DFT results

## Bi3AsTe6 (R3m)
r²SCAN+D4 results
energy of formation: -0.18 eV/atom

## rhombohedral Lu3ScO6 (R-3)
DFT (r2SCAN) results
energy of formation: -3.86 eV/atom

## cubic Ca4Rh3 (I-43d)
DFT (r2SCAN) results
energy of formation: -0.13 eV/atom

## ScC (Pnma)
DFT (r2SCAN) results
energy of formation: -0.59 eV/atom